Computed values

We ran r2SCAN+rVV10 on VWGe4(110) surface (P4/mmm) (9.3 Å film) and found that its work function Φ is 4.40 eV.
We ran HSE06 on BaPdSbO6(11-20) surface (P312) (7.9 Å film) and found that its work function Φ is 7.13 eV.
When IrNi2(001) surface (I4/mmm) (15.4 Å film) is calculated with r2SCAN, the work function Φ is 4.83 eV.
We ran BEEF-vdW on RuPt(110) surface (P4/nmm) (3.8 Å film) and found that its work function Φ is 5.53 eV.
We ran HSE12 on GdCuGa3(100) surface (I4mm) (8.2 Å film) and found that its work function Φ is 4.21 eV.
We ran rVV10 on a sheet of TiNiSnS3 (P21/m) (2 layers) and found that its work function Φ is 4.07 eV.
When WPt8(001) surface (I4/mmm) (3.9 Å film) is calculated with PBEsol, the work function Φ is 5.66 eV.
When Ca4YIn5(110) surface (P4/mmm) (10.7 Å film) is calculated with SOGGA, the work function Φ is 3.34 eV.
We ran r2SCAN on Y3Zn2Ga(110) surface (P4/mmm) (9.9 Å film) and found that its work function Φ is 3.63 eV.
We ran LDA on the (110) surface of IrCoGe2 (P4/mmm) (8.2 Å film) and found that its work function Φ is 4.93 eV.
When a (10-11) slab of RuRh (about 9 Å thick ({20-21} on the underlying hexagonal axes), with Pt for the outermost Rh) is calculated with HISS, the work function Φ is 5.07 eV.
When the (100) surface of BaCu2Sb2 (P4/nmm) (9.3 Å film) is calculated with HISS, the work function Φ is 4.07 eV.
When a (001) film of Pt6Ni2Al (about 8 Å thick (on the ordered crystal's own axes), with Ir for the outermost Pt) is calculated with rMS-RPBEl (remark: doubtful), the work function Φ is 5.06 eV.
When Gd2AgZn(110) surface (P4/mmm) (5.1 Å film) is calculated with PBEsol+U+SOC, the work function Φ is 3.27 eV.
We ran HSE12s on Sc5Co4Sn(110) surface (P4/mmm) (8.7 Å film) (remark: doubtful) and found that its work function Φ is 3.83 eV.
When the (10-10) surface of CoPdSb2 (P-3m1) (6.8 Å film) is calculated with HISS, the work function Φ is 4.72 eV.
When V2AlN(11-20) surface (P6_3/mmc) (4.3 Å film) is calculated with HSEsol, the work function Φ is 3.96 eV.
We ran PBEsol on the (0001) surface of Co3Ga2Al2 (R-3m) (12.8 Å film) and found that its work function Φ is 4.84 eV.
We ran PBEsol on the (10-10) surface of SrAu2AgAl2 (P-3m1) (11.5 Å film) and found that its work function Φ is 4.31 eV.
We ran BLYP on a (11-20) slab of In (indium metal) (P6_3/m) (8.8 Å film) and found that its work function Φ is 3.27 eV. Experimentally, In (tetragonal, I4/mmm) has a work function of 4.12 eV.
When the (110) surface of PdAsO4 (I41md) (9.2 Å film) is calculated with TASK, the work function Φ is 7.28 eV.
We ran r2SCAN on a (100) slab of BaCoSi2 (about 10 Å thick (on the ordered crystal's own axes), with Sr for the outermost Ba) and found that its work function Φ is 3.37 eV.
When LiBi(110) surface (P4/mmm) (16.5 Å film) is calculated with r2SCAN+SOC, the work function Φ is 3.71 eV.
We ran PBEsol on a (0001) slab of Mg3YSc3 (about 13 Å thick (on the ordered crystal's own axes), with Cd for the outermost Mg) and found that its work function Φ is 3.74 eV.